Computed values

Q: What does r2SCAN meta-GGA give for a Ga atom (bonded to 5 O at 1.85 to 2.04 Å) in amorphous indium gallium zinc oxide with an atomic ratio of In:Ga:Zn = 1:4:1 (pristine structure from quench run 5) (remark: such values missed their lab check; a learned potential made the glass)?
A: The ⁷¹Ga quadrupole coupling C_Q (eQV_zz/h) is -14.6 MHz and the asymmetry parameter of the nuclear quadrupole interaction is 0.78.

Task: estimate the HSE06 on r2SCAN geometries result for a Ga atom (bonded to 5 O at 1.89 to 2.02 Å) in a-Ga2O3 (pristine structure from quench run 6) (remark: such values missed their lab check; a learned potential made the glass).
Answer: ⁷¹Ga quadrupole coupling C_Q (eQV_zz/h) -17.8 MHz

Q: What does r2SCAN meta-GGA give for a Ga atom (bonded to 5 O at 1.86 to 2.03 Å) in amorphous indium gallium zinc oxide with an atomic ratio of In:Ga:Zn = 1:2:1 (pristine structure from quench run 7) (remark: such values missed their lab check; a learned potential made the glass)?
A: The ⁷¹Ga quadrupole coupling C_Q (eQV_zz/h) is -15.0 MHz and the asymmetry parameter of the nuclear quadrupole interaction is 0.13.

Q: What does HSE06 on r2SCAN geometries give for a Ga atom (bonded to 5 O at 1.86 to 2.15 Å) in amorphous Ga-Zn oxide (Ga:Zn = 5:1) (defect-free, quenched sample 3) (remark: such values missed their lab check; a learned potential made the glass)?
A: The ⁷¹Ga quadrupole coupling C_Q (eQV_zz/h) is -14.6 MHz.

Task: estimate the HSE06 on r2SCAN geometries result for a Ga atom (bonded to 5 O; 3.54 Å from the defect) at interstitial H (charge +1; as a hydroxyl; nearest metals Ga at 2.4 Å, Ga at 2.5 Å, Ga at 2.6 Å, In at 2.8 Å and Zn at 2.8 Å) in amorphous indium gallium zinc oxide with an atomic ratio of In:Ga:Zn = 2:3:1 (remark: such values missed their lab check; a learned potential made the glass; the sign means little, as η is near 1).
Answer: ⁷¹Ga quadrupole coupling C_Q (eQV_zz/h) 17.0 MHz

Q: What does r2SCAN meta-GGA give for a Ga atom (bonded to 4 O; 3.53 Å from the defect) at interstitial H (charge +1; as a hydroxyl; nearest metals In at 2.7 Å, In at 2.8 Å, Zn at 2.8 Å, Zn at 2.8 Å and Ga at 3.1 Å) in amorphous In-Ga-Zn oxide (In:Ga:Zn = 2:1:3) (remark: such values missed their lab check; a learned potential made the glass; includes a lasting rearrangement of the glass)?
A: The ⁷¹Ga quadrupole coupling C_Q (eQV_zz/h) is 15.8 MHz and the asymmetry parameter of the nuclear quadrupole interaction is 0.40.

Q: What does r2SCAN meta-GGA give for a Ga atom (bonded to 4 O; 3.47 Å from the defect) at an O vacancy (charge 0; the missing O was bonded to 1 In and 2 Ga; nearest metals In at 1.3 Å, Ga at 1.6 Å, In at 3.5 Å, Ga at 3.5 Å and Ga at 3.5 Å) in non-crystalline In-Ga oxide of metal composition In:Ga = 1:1 (remark: such values missed their lab check; a learned potential made the glass; includes a lasting rearrangement of the glass; the sign means little, as η is near 1)?
A: The ⁷¹Ga quadrupole coupling C_Q (eQV_zz/h) is -9.8 MHz and the asymmetry parameter of the nuclear quadrupole interaction is 0.99.

Task: estimate the LAK on r2SCAN geometries result for a Ga atom (bonded to 4 O; 3.88 Å from the defect) at interstitial H (charge -1; as a hydroxyl; nearest metals Ga at 2.2 Å, Ga at 2.2 Å, Zn at 2.4 Å, Ga at 2.9 Å and Ga at 3.1 Å) in non-crystalline Ga-Zn oxide of metal composition Ga:Zn = 2:1 (remark: such values missed their lab check; a learned potential made the glass; metals trap two of the electrons).
Answer: ⁷¹Ga quadrupole coupling C_Q (eQV_zz/h) -11.9 MHz

Task: estimate the HSE06 on r2SCAN geometries result for a Ga atom (bonded to 4 O; 2.46 Å from the defect) at interstitial H (charge -1; as H on metal; nearest metals In at 1.8 Å, Ga at 2.5 Å, Zn at 2.7 Å, In at 3.0 Å and Ga at 3.1 Å) in amorphous indium gallium zinc oxide with an atomic ratio of In:Ga:Zn = 3:2:1 (remark: such values missed their lab check; a learned potential made the glass; usually not the lowest form at this charge).
Answer: ⁷¹Ga quadrupole coupling C_Q (eQV_zz/h) 10.9 MHz

Q: What does r2SCAN meta-GGA give for a Ga atom (bonded to 5 O; 3.63 Å from the defect) at interstitial H (charge +1; as a hydroxyl; nearest metals Ga at 2.4 Å, Ga at 2.6 Å, Ga at 2.7 Å, In at 2.8 Å and In at 2.9 Å) in amorphous In-Ga oxide (In:Ga = 1:5) (remark: such values missed their lab check; a learned potential made the glass)?
A: The ⁷¹Ga quadrupole coupling C_Q (eQV_zz/h) is 8.9 MHz and the asymmetry parameter of the nuclear quadrupole interaction is 0.51.

Task: estimate the r2SCAN meta-GGA result for a Ga atom (bonded to 4 O; 3.54 Å from the defect) at an O vacancy with one H 2.1 Å away (charge -1; as H on metal; the missing O was bonded to 1 Ga and 2 Zn; the metals nearest to the vacant site are Zn at 1.4 Å, Ga at 1.6 Å, Zn at 2.8 Å, Zn at 3.4 Å and Zn at 3.6 Å) in a-InGaZnO4 (remark: such values missed their lab check; a learned potential made the glass; metals trap two of the electrons, and in HSE06 such forms are almost never as stable as charge +1).
Answer: ⁷¹Ga quadrupole coupling C_Q (eQV_zz/h) 20.1 MHz and asymmetry parameter of the nuclear quadrupole interaction 0.65

Task: estimate the LAK on r2SCAN geometries result for a Ga atom (bonded to 4 O; 3.14 Å from the defect) at interstitial H (charge -1; as H on metal; nearest metals Zn at 1.7 Å, Zn at 1.8 Å, Ga at 3.0 Å, Ga at 3.1 Å and Ga at 3.1 Å) in non-crystalline Ga-Zn oxide of metal composition Ga:Zn = 1:1 (remark: such values missed their lab check; a learned potential made the glass; usually not the lowest form at this charge; the sign means little, as η is near 1).
Answer: ⁷¹Ga quadrupole coupling C_Q (eQV_zz/h) -18.8 MHz

Task: estimate the r2SCAN meta-GGA result for a Ga atom (bonded to 5 O at 1.85 to 2.06 Å) (the higher in coupling of 2 such) in amorphous In-Ga oxide (In:Ga = 1:2) (defect-free, quenched sample 5) (remark: such values missed their lab check; a learned potential made the glass).
Answer: ⁷¹Ga quadrupole coupling C_Q (eQV_zz/h) 11.1 MHz and asymmetry parameter of the nuclear quadrupole interaction 0.86

Q: What does r2SCAN meta-GGA give for a Ga atom (bonded to 4 O; 2.56 Å from the defect) at interstitial H (charge -1; as a hydroxyl; nearest metals Zn at 2.4 Å, Ga at 2.6 Å, Zn at 2.6 Å, Ga at 2.6 Å and Zn at 3.0 Å) in non-crystalline Ga-Zn oxide of metal composition Ga:Zn = 1:2 (remark: such values missed their lab check; a learned potential made the glass; metals trap two of the electrons, and in HSE06 such forms are almost never as stable as charge +1)?
A: The ⁷¹Ga quadrupole coupling C_Q (eQV_zz/h) is 17.2 MHz and the asymmetry parameter of the nuclear quadrupole interaction is 0.50.